Calculated properties

crystal, theory, remark, "E_ads (vs. isolated atom, negative = bound) [eV]"
a single Co adatom on Ta(110) with Cu in a quarter of its top layer, r2SCAN+rVV10, "this method missed its lab check on metal adatoms; the adatom is metastable, as it's lower once it enters or rearranges the surface; functionals disagree on its spin; the added element's arrangement is assumed", -4.460
single Si atom adsorbed on monolayer WSe2, rev-vdW-DF2, not checked against measurements, -1.195
isolated Cu adatom on Al(111) with 25% Ti in the top layer, r2SCAN+rVV10, "this method missed its lab check on metal adatoms; the adatom is metastable, as it's lower once it enters or rearranges the surface; the added element's arrangement is assumed", -3.052
W adatom on pseudomorphic 2 ML Pd/Mo(110), RPBE, "the same calculation in r2SCAN+rVV10 missed its lab check on metal adatoms; the adatom is metastable, as it's lower once it enters or rearranges the surface; the adatom is partly embedded, or the surface buckles under it; the added element's arrangement is assumed", -5.270
isolated Zn atom on TiN(111) capped with a complete layer of O on the lattice sites of the next N layer, r2SCAN+rVV10, this method missed its lab check on metal adatoms; an idealized termination, -0.158